First-principles data

- BaY2Te4 [Pnma]: DFT (r2SCAN) elastic shear modulus 22 GPa, Young's modulus of elasticity 56 GPa
- VNb2Se8S [P21/m]: r²SCAN+D4 calculated band gap 0.00 eV
- V8O9 [R-3c]: r²SCAN+U average volume per atom 10.2 Å³ per atom
- SnInV6(001) slab [Pmma]: DFT (r2SCAN) surface formation energy 1.61 J/m²
- Ca3Y7Co9RuC10 [P2], double counting: fixed, bands: r2scan, kelvin: 600: r²SCAN+DMFT at 600 K with a fixed double counting, paramagnetic band gap of the paramagnetic state from DMFT 0.0 eV, largest long-lived local moment of the paramagnet along a single axis from dynamical mean-field theory 0.65 Bohr magnetons, maximum DMFT instantaneous local moment √⟨m_z²⟩ 1.49 Bohr magnetons
- ZnFe2S4 [I-42m]: DFT (r2SCAN) crystallographic density Dx 3.55 g/cm^3, cohesive energy 3.85 eV per atom
- In2Zn3O4 [P-3m1]: DFT (r2SCAN) enthalpy of formation -1.42 eV per atom
- PbCa2Te3 [P4/nmm]: r²SCAN+rVV10 B0 43 GPa
- Ruddlesden-Popper Mo2Sr3O7: DFT (r2SCAN) enthalpy of formation -2.70 eV per atom
- RhScLiSb [F-43m]: DFT (r2SCAN) magnetic moment 0.00 Bohr magnetons per atom
- ZrHfFeS5 [Pc]: r²SCAN+rVV10 enthalpy of formation -1.47 eV per atom
- Ga4Co2Fe [Cmmm]: DFT (r2SCAN) maximum atomic magnetic moment μ_max 2.21 Bohr magnetons, μ_0M_s 0.12 T, modulus of the electron spin polarization P(EF) 9 %, energy by which FM order is favored over the best competing order 6 meV per magnetic atom
- Ni7Cu [Fm-3m]: DFT (r2SCAN) B0 213 GPa
- Mn4O8H3 [Cm]: r²SCANh maximum atomic magnetic moment μ_max 3.28 Bohr magnetons, μ_0M_s 0.09 T, energy by which FM order is favored over the best competing order -35 meV per magnetic atom
- CaCuSnS2 [Pm]: DFT (r2SCAN) crystallographic density Dx 4.44 g/cm^3, energy above the convex hull of competing phases 36 meV/atom, cohesive energy 4.17 eV per atom, electronic DOS g(EF) 0.08 per eV per atom
- AlScZn2SeS4(0001) slab [R3m]: r²SCAN+rVV10 (remark: may be polar) surface formation energy 0.56 J/m²
- CoY [I41/amd]: DFT (r2SCAN) maximum spin polarization of the current over all directions 9 %, largest altermagnetic splitting between spin-up and spin-down bands 1.72 eV, average AM spin splitting 0.278 eV, energy of the lowest non-altermagnetic order relative to the lowest altermagnetic order 41.4 meV per magnetic atom
- In3CuSb2Te2 [P-4m2]: r²SCAN+rVV10 enthalpy of formation -0.26 eV per atom
- tavorite-type LiNiSO4F: r²SCAN+U energy lowering from the most stable collinear to a spiral spin structure 0.0 meV per magnetic atom, angular deviation δθ from collinearity for the nearest twisted spin pair in the magnetic spiral 0.00 degrees, spin-spiral twist rate q 0 ° per nm
- Co2Mo3C [P4132]: DFT (r2SCAN) (remark: the magnetic order is undecided) magnetic moment 0.53 Bohr magnetons per atom
- nickeline (NiAs) [P63/mmc]: DFT (r2SCAN) crystallographic density Dx 7.87 g/cm^3, energy above the convex hull of competing phases 8 meV/atom, cohesive energy 4.05 eV per atom, electronic DOS g(EF) 0.46 per eV per atom; vs expt.: density 7.57 g/cm³ (niccolite, 273 K)
- Mo3Sr5O12 [P21/c], double counting: following, bands: r2scan, kelvin: 600: r²SCAN+DMFT at 600 K magnetic-ion PDOS normalized to the total DOS at the poorer DMFT gap edge (0 when the gap is absent or determined by a wide band) 0.00 %
- Ag3NiPd6Se8 [P1], (1-20) surface: DFT (r2SCAN) surface formation energy 0.76 J/m²
- Sc2GeS5 [C2/m]: r²SCAN+rVV10 crystallographic density Dx 3.08 g/cm^3, energy above the convex hull of competing phases 21 meV/atom, cohesive energy 5.00 eV per atom